At the HSE06 level, a pair made of hafnium on the aluminum site and zinc on the aluminum site in α-aluminum(III) oxide [R$\bar{3}$c] (charge +1, spin 1/2, about C1 symmetry, nucleus: O with 3 Al at 1.84 to 1.94 Å and 1 Zn at 1.91 Å, 3.08 Å from the atom with the most spin) (remark: HSE06, which gave the structure, may spread the hole too far) shows a principal component of A(¹⁷O) with the smallest absolute value of 5.84 MHz, a ¹⁷O HFC principal value A$_{ii}$ (second largest in magnitude) of 5.89 MHz, a largest-magnitude principal value of the ¹⁷O hyperfine tensor of -24.7 MHz and an A$_{iso}$^core(¹⁷O) of 8.29 MHz.
At the HSE06 level, a pair made of magnesium on the hafnium site and an interstitial copper atom in monoclinic hafnium(IV) oxide [P2$_{1}$/c] (charge +2, spin 1/2, about C1 symmetry, nucleus: O with 3 Hf at 2.05 to 2.14 Å, 2.64 Å from the atom with the most spin) shows a principal component of A(¹⁷O) with the smallest absolute value of 2.00 MHz, a ¹⁷O HFC principal value A$_{ii}$ (second largest in magnitude) of 2.42 MHz, a largest-magnitude principal value of the ¹⁷O hyperfine tensor of -38.7 MHz and an A$_{iso}$^core(¹⁷O) of 11.5 MHz.